Simulation summary

HSE06 on r2SCAN geometries run on amorphous oxide of In and Zn in the atomic ratio 2:1, In atom (bonded to 5 O; 2.97 Å from the defect) at interstitial H (charge -1; as H on metal; nearest metals Zn at 1.7 Å, In at 2.1 Å, In at 2.2 Å, In at 3.0 Å and In at 3.0 Å) (remark: such values missed their lab check, which had only other elements; a learned potential made the glass; usually not the lowest form at this charge; the sign means little, as η is near 1) finished: ¹¹⁵In nuclear quadrupole coupling constant (C_Q) = -162 MHz
HSE06 on r2SCAN geometries run on amorphous In-Ga-Zn oxide (In:Ga:Zn = 5:1:3), In atom (bonded to 6 O at 2.15 to 2.28 Å), defect-free, quenched sample 5 (remark: such values missed their lab check, which had only other elements; a learned potential made the glass; the sign means little, as η is near 1) finished: ¹¹⁵In nuclear quadrupole coupling constant (C_Q) = -75 MHz
r2SCAN meta-GGA run on amorphous oxide of In and Zn in the atomic ratio 5:1, In atom (bonded to 6 O; 3.92 Å from the defect) at an O vacancy with one H 2.8 Å away (charge -1; as H on metal; the missing O was bonded to 3 In; the metals nearest to the vacant site are In at 1.5 Å, In at 1.9 Å, In at 2.3 Å, In at 2.8 Å and In at 3.4 Å) (remark: such values missed their lab check, which had only other elements; a learned potential made the glass; metals trap two of the electrons, and in HSE06 such forms are almost never as stable as charge +1) finished: ¹¹⁵In nuclear quadrupole coupling constant (C_Q) = 166 MHz, η_Q = 0.42